Computed values

rMS-RPBEl run on rhombohedral Al3Pd3PtSi in R3 finished: density of electronic states g(E) within roughly 0.4 eV on either side of the Fermi level = 0.258 states/eV per atom
DFT (PBEsol) run on hexagonal Pd6YCa in P-6m2, neutral calcium antisite on the yttrium site, simulation box of 48 atoms finished: density of electronic states g(E) within roughly 0.4 eV on either side of the Fermi level = 0.778 states/eV per atom